Computed values

At the rev-vdW-DF2 level, atomic H adsorbed on Al-terminated RuAl(100) precovered with 2.5 acac per nm² (1.61 nm² cell, acac: acetylacetonate) shows a net charge of the adsorbed species by Bader analysis of -0.75 e, a ΔWF on adsorption of 0.10 eV and a highest harmonic wavenumber of the adsorbate of 1630 1/cm.

According to PBEsol on r²SCAN geometries, dissolved Cr in Ti2N in P42/mnm (rich limits set by the pure elements or spontaneous vacancies, ignoring other compounds) (remark: not checked against measurements; this route is in doubt) has a Ti-rich equilibrium activation enthalpy of interstitial diffusion, with its most stable site as the zero of energy of 3.14 eV and a N-rich equilibrium activation enthalpy of interstitial diffusion, with its most stable site as the zero of energy of 5.35 eV.

According to r²SCAN+rVV10, an antiparallel bilayer of GaSe-type AlS on GaS with its upper layer shifted 5/6 of the cell's long diagonal from AbbA AccA stacking (sites lettered from the bottom, anions in capitals, strained to a common lattice, AbbA BaaB is at 1/3) (remark: not checked against measurements) has a total energy relative to AbbA BaaB stacking of 38.03 meV per unit cell, a vertical distance between the nearest atomic planes of adjacent layers of 3.575 Å and a potential step (top vacuum minus bottom vacuum) of 16.5 mV.

According to RPBE//rev-vdW-DF2, the reaction Ir(MeCp)(chd)* → Ir(chd)* + (MeCp)* on Ir(211) precovered with 7.7 NH per nm² (1.82 nm² cell, chd: 1,3-cyclohexadiene) (remark: the barrier may be far too high, as the path may not begin at the reactant's lowest pose) has a transition-state energy relative to the gas-phase reactant of 2.49 eV.

At the r²SCAN+rVV10 level, one Ne atom in amorphous MgSiO₃ network (at rest in the lowest-energy site of one cell, centered 2.51 Å from the nearest atom of the pristine glass, shortest contact Ne–Mg 2.49 Å) (remark: a learned potential made the glass; bonds of the glass change) shows a q_Bader(Ne) of -0.03 e, a greatest distance moved by any atom of the glass of 0.66 Å and a deformation energy of the glass of -0.02 eV.

According to ωB97M-V//ωB97X-D3(BJ), an intermediate of the gas-phase oxidative addition Rh(MeCp) + PH3 → RhH(MeCp)(PH2) (triplet, with both the old and the new bonds) (remark: not checked against measurements) has a H − H(separated reactants) at 298 K of -102.9 kJ mol⁻¹.

According to RPBE ΔSCF on r²SCAN+rVV10 geometries, an O atom (bonded to C, and to Ru of the surface; one of 3 alike) of intact adsorbed Cr(CO)6 on Ru(0001), with a quarter layer of O in hcp hollows (2×2) (coverage 0.99 per nm²) (remark: its lab check passed, but had no case like this; at best metastable, as a reacted form is lower) has an E_B(O 1s) (E_F = 0, calibrated to one experimental line) of 531.10 eV.

According to HSE, an O atom (bonded to 2 Si at 1.60 Å with an angle of 134°; 3.0 Å from the defect's centre; 5.2 Å into the amorphous SiO2 from the other interface) at interstitial H (charge -1; 6.0 Å into the amorphous SiO2 from the interface) in a stack of SiO₂-on-silicon system with (111) substrate orientation (remark: one small model of the interface) has an IAO atomic charge of oxygen in the electronic ground state of -0.92 e.

According to r²SCAN on HSE06 geometries, the vacancy–H complex (V(P)–Hᵢ) in GaP (gallium(III) phosphide) (charge +1, spin 1/2, about Cs symmetry, nucleus: H with 1 Ga at 1.60 Å, part of the defect, 2.79 Å from the atom with the most spin) (remark: this charge is never the stable one) has an isotropic component of the ¹H hyperfine tensor of 46.8 MHz, a ¹H anisotropic hyperfine constant b (A∥ = a + 2b) of 5.70 MHz and a spin density integrated over the atom's Voronoi cell of 0.107 electrons.

At the r²SCAN on r²SCAN+rVV10 geometries level, a Ti atom (in C4H12N2Ti; bonded to 2 N, and to 3 O of the surface) of the adsorbed product of the step O-H* + O-Ti(NMe2)3* → (O)2Ti(NMe2)2* + HNMe2 (earlier: Ti(NMe2)4 binds at O-H and loses NMe2 as HNMe2) on amorphous Ta₂O₅ with a surface OH density of 4.7 nm⁻² (coverage 0.79 × 10¹⁴ cm⁻²) (remark: one small patch, and a learned potential made the glass; the surface is metastable, as it has a lower form; the product may have lower forms) shows an initial-state Bader charge of Ti (no core hole) of 2.12 e, a net Bader charge of the core-ionized titanium atom, core-hole charge included of 1.88 e and a ΔN_Bader of the adsorbate (core-hole state minus ground state, overestimates charge transfer) of 0.47.

According to r²SCAN ΔSCF, an In atom (with a share of the trapped electrons; neighbours O at 2.14, 2.21, 2.22 and 2.32 Å; nearest metal In at 2.85 Å; 2.85 Å from the defect) at interstitial H (charge -1; as a hydroxyl; nearest metals Zn at 2.5 Å, In at 2.6 Å, In at 2.9 Å, In at 2.9 Å and In at 3.0 Å) in amorphous InZnO_x (In/Zn = 5/1) (remark: not checked against measurements; a learned potential made the glass; it may ionize in a larger cell; metals trap two of the electrons, and in HSE06 such forms are almost never as stable as charge +1; without the cell's charged background, about 0.2 eV higher per unit of positive charge) has an In 3d chemical shift in binding energy, referenced to the average of all In sites in the defect-free film of -0.25 eV.

At the DFT-LDA level, monoclinic P21/c Hf₀.₅Zr₀.₅O₂ co-doped with Sr (3.12%) and Ta (6.25%) on the cation sublattice (zero pressure, one Zr₁₅Hf₁₄Ta₂SrO₆₄ SQS) shows an orientationally averaged static dielectric constant, clamped cell of 19.1, a smallest principal value of ε_r^S (static) of 15.3, an intermediate principal value of the clamped static dielectric tensor of 20.0 and a greatest principal value of the static relative permittivity tensor at zero strain change of 22.0.

At the DD-RSH-CAM level, a Mn interstitial defect (Mnᵢ) in cubic Cu₂O (dicopper oxide) in Pn3̄m, #224 (remark: the guest may have taken a host atom's site; this charge state isn't settled) shows a d_NN(Mn–O) at q = +1 of 1.92 Å.

According to r²SCAN on r²SCAN+rVV10 geometries, a Cl atom (in Cl3W; bonded to W) of reacted WCl6 (split into Cl3W (on Si and Ti) and 3 × Cl (on Ti)) on bare C54-TiSi2(001) (coverage 0.64 per nm²) (remark: the thin slab distorts; the surface is metastable, as it has a lower form; other products may be lower) has an initial-state Bader charge of Cl (no core hole) of -0.54 e.

At the r²SCAN ΔSCF on HSE06 geometries level, an N atom (bonded to 2 Si at 1.72 Å and 1 Ga at 1.90 Å; 2.8 Å from the defect's centre; 1.2 Å into the amorphous Si3N4 from the interface at the metal face (0001) of Al0.25Ga0.75N) at an N dangling bond (backed by two Si and one Ga) (charge 0; spin moment 1 μB; 1.3 Å into the amorphous Si3N4 from the interface at the metal face (0001) of Al0.25Ga0.75N) in a stack of Si3N4 on the polar faces of Al0.25Ga0.75N (remark: atoms' shifts narrowly missed their lab check; one small model of the interface; the mean of any spin-split line; the carrier is trapped on other atoms nearby; includes this model's interface dipole) shows a N 1s BE shift (reference: mean line position inside defect-free Al₀.₂₅Ga₀.₇₅N) of -0.50 eV.

According to RPBE//rev-vdW-DF2, the reaction Mo(CH2CHCH2)Cp(CO)2(g) + 16/3 O3(g) → Mo(s) + 8 CO2(g) + 2 CO(g) + 5 H2(g) (remark: this method missed its lab check, putting depositions too far uphill) has a reaction energy from total electronic energies of -37.79 eV, a thermodynamic driving force as ΔG of reaction at 200 °C, each gas at 1 bar of -43.86 eV, a thermodynamic driving force as ΔG of reaction at 300 °C, each gas at 1 bar of -44.97 eV and a thermodynamic driving force as ΔG of reaction at 400 °C, each gas at 1 bar of -46.08 eV.

At the r²SCAN level, interfacial Ni in the Ir(111)/Si₃N₄(0001) coincidence interface (beta polymorph of Si₃N₄) (most favorable segregation site, 1 solute per 1.60 nm², supercell with 25:3 surface cells, rotation angle 30°, in-plane strains in Si₃N₄ of 3.2% and 3.2%) (remark: an idealized interface, with no sites tried inside the Si3N4) shows a smallest Ni-N spacing around the Ni solute of 2.07 Å, a smallest Ni-Si spacing around the Ni solute of 2.55 Å, a smallest Ni-Ir spacing around the Ni solute of 2.63 Å, a Bader charge on the Ni solute atom of 0.45 e, an on-site moment of the Ni solute by Hirshfeld population analysis of 0.71 Bohr magnetons and a V_Vor(Ni solute) of 13.3 Å³.

At the HSE06 on r²SCAN geometries level, an O atom (bonded to 2 In and 1 Ga; 3.14 Å from the defect) at an O vacancy holding one H (charge +1; as H on metal; the missing O was bonded to 1 In, 2 Ga and 1 Zn; nearest metals Ga at 1.8 Å, In at 2.0 Å, Ga at 2.6 Å, Zn at 3.1 Å and Ga at 3.2 Å) in a-InGaZnO (In:Ga:Zn = 3:2:1) (remark: such values missed their lab check; a learned potential made the glass) shows a ¹⁷O quadrupolar coupling constant C_Q of 4.59 MHz.

At the r²SCAN level, an unsupported Ø 2.04 nm nanowire with [100] axial orientation, made of tetragonal WSi₂ (tungsten disilicide) in I4/mmm, #139 (longitudinal transport at 300 K, one 78-atom W₂₆Si₅₂ unit per period) (remark: not checked against measurements; magnetic here, unlike the bulk, perhaps spuriously; functionals differ widely on its moments; its moments gain little, and may vanish with more k-points) shows a conductance in the ballistic limit of 14.1 G₀, a ballistic Landauer conductance per cross-sectional area G/A of 0.334 ×10¹⁵ S/m², a ballistic G/A as a fraction of the bulk value of 2.60, a fraction of bulk conductivity at the same constant scattering time of 1.02 and a majority-spin fraction of the ballistic conductance of 44 %.

At the r²SCAN + defect scattering theory level, the C–vacancy complex (Cᵢ–V(Al)) in orthorhombic ReAl₆ in Cmcm, #63 (Al vacancy, Wyckoff position 8f) (remark: not checked against measurements; only the initial slope, as a whole at.% may add far less) shows a Tr(Δρ_0)/(3c) (c → 0) of 113 μΩ cm per at.%, an a-axis residual resistivity per atomic percent in the dilute limit of 186 μΩ cm per at.%, a Δρ_0,b/c in the dilute limit of 77.5 μΩ cm per at.% and a c-axis residual resistivity per atomic percent in the dilute limit of 75.9 μΩ cm per at.%.

At the DD-PBE0 on HSE06 geometries level, N on B's site next to O on N's site in h-BN in P63/mmc (at the measured lattice, charge 0, spin 1/2, about Cs symmetry) shows a total spin population on the B atoms of 0.14 electrons, a total spin population on the N atoms of 0.83 electrons and a total spin population on the O atoms of 0.02 electrons.

According to RPBE on r²SCAN geometries, Os on Hf's site in HfC in Fm-3m (rich limits set by the pure elements or spontaneous vacancies, ignoring other compounds) (remark: not checked against measurements) has an Os impurity formation energy in the Hf-rich limit, referenced to bulk Os of 3.39 eV and an Os impurity formation energy in the C-rich limit, referenced to bulk Os of 2.27 eV.

At the ωB97M-V/C-PCM//B3LYP-D4 with no outer waters level, the aqueous-phase ligand exchange [Co(C₅H₇O₂)(H₂O)₄]⁺ + C₅H₇O₂⁻ → [Co(C₅H₇O₂)₂(H₂O)₂] + 2 H₂O (ligand, in any protonation state: acetylacetonate) (remark: the same calculation in ωB97M-V/SMD missed its lab check) shows a common logarithm of the equilibrium binding constant at 25 °C of 15.6.

At the HSE06-D3(BJ)//r²SCAN+rVV10 level, the reaction O-H* + O-Al(OH)2* → (O)2Al(OH)* + H2O (condensation; following O-H* + AlMe3 → O-AlMe2* + CH4 and then O-AlMe2* + H2O → O-AlMe(OH)* + CH4 and then O-AlMe(OH)* + H2O → O-Al(OH)2* + CH4; the grafted Al is bonded to one O and one OH of the surface) on hydroxylated α-Al2O3(0001), with 15.3 bridging OH per nm² (1.37 nm² cell) shows a computed band gap of the thin slab before the reaction step (surface states included) of 5.74 eV, an ε_HOMO of the starting slab relative to the vacuum level of -6.51 eV, a pre-reaction slab LUMO (vs. vacuum) of -0.77 eV, a computed transition-state bandgap of the thin slab with surface states included of 5.87 eV, a computed energy gap of the reacted thin slab including surface states once any gaseous product has left of 5.82 eV and a highest occupied level of the slab relative to the vacuum level after the reaction and removal of any gaseous product of -6.71 eV.